Computed values

The reaction OH* → O* + H* (decomposition of an adsorbed fragment; the group's H moves to a surface N atom that is three or more bonds from its site, and its O atom bonds to a surface Al atom that is two bonds from its site) at two bonded surface atoms (Al-OH and N-H) on otherwise clean AlN(11-20) (periodic cell with a 1.07 nm² cross section) was studied in rev-vdW-DF2//r2SCAN+rVV10 (remark: not checked against measurements), where its reaction energy equals 1.13 eV.

The reaction RuO4 → Ru* + O* + O* + O* + O* (in which further bonds part too) on clean (001) surface of C54-TiSi2 (lateral cell area: 1.57 nm²) was studied in r2SCAN+rVV10 (remark: not checked against measurements; other bonds change too; the slab has a lower form), where its reaction energy from the separated reactants to the adsorbed products, with the surface annealed equals -12.92 eV.

The reaction Ta-N + HF → Ta-F + H-N of one molecule with one Ta-N bond in Ta3N5 in non-crystalline form (attack on the Ta of an TaN5 unit at one 1.96 Å bond chosen for a low saddle point, leaving N shared by 3 Ta at 98° and 151° to that bond) was studied in r2SCAN on r2SCAN+rVV10 geometries (remark: the same calculation in r2SCAN+rVV10 missed its lab check on reaction energies; a learned potential made the glass; other bonds change too; the search is unsure in glasses with a metal; the molecule falls apart with no barrier; the attacked bond doesn't fully break), where its reaction energy relative to the gas-phase molecule and the pristine glass (negative = exothermic) equals -0.66 eV.

Within RPBE//rev-vdW-DF2, the reaction NH2N* → NHN* + H* on N/Ti-terminated TiN(100) (remark: not checked against measurements) is found to have an energy change of the surface reaction, each species adsorbed on its own of 0.26 eV.

Within r2SCAN+rVV10//rev-vdW-DF2, the reaction SiFN(CH3)2* → N(CH3)2* + SiF* on Si-terminated PtSi(011) (axes b < a < c) (remark: not checked against measurements) is found to have an energy change of the surface reaction, each species adsorbed on its own of 0.09 eV.

the reaction Mo(CH2CHCH2)Cp(CO)* → Mo(CH2CHCH2)(CO)* + (Cp)* on Mo(111) was studied in rev-vdW-DF2 (remark: this method puts whole depositions too far uphill), where its energy change of the surface reaction, each species adsorbed on its own equals -0.42 eV.

The reaction Si-H + NH3 → Si-NH2 + H2 of one molecule with one Si-H bond in a-SiN:H ([H] = 20 at.%, cell composition Si44N62H26) (at one bond of length 1.48 Å chosen for a low saddle-point energy, nearest-neighbour distances of the attacked Si 1.48 Å (H) and 1.72, 1.73, 1.75 Å (N), leaving H coordinated to 1 Si) was studied in rev-vdW-DF2 on r2SCAN+rVV10 geometries (remark: the same calculation in r2SCAN+rVV10 missed its lab check on reaction energies; the glass is a bond-switching model), where its overall reaction energy from the separated molecule and glass to the reacted glass and gaseous by-product (negative if exothermic) equals -0.69 eV.

the reaction Al(CH3)3I* → Al(CH3)3* + I* on Cu(111) was studied in RPBE//rev-vdW-DF2 (remark: this method puts whole depositions too far uphill; an adsorbate has partly split), where its energy change of the surface reaction, each species adsorbed on its own equals 0.02 eV.